DFT results

According to HSE06, HfC2N4 [Pbcn] has a calculated band gap of 4.11 eV.
According to r2SCAN, the (10-11) surface plane of silver gold sulfide (Ag3Au5S4) [R-3m] (remark: perhaps lowered by a distortion) has a surface energy of 0.42 J/m2.
At the r2SCAN level, TaVIr2Ge2 [P-4m2] shows a shear modulus of 79 GPa and a Young's modulus of 211 GPa.
At the r2SCAN+rVV10 level, the K-Pb-Bi compound KPbBi [Pnma] shows a bulk modulus of 14 GPa.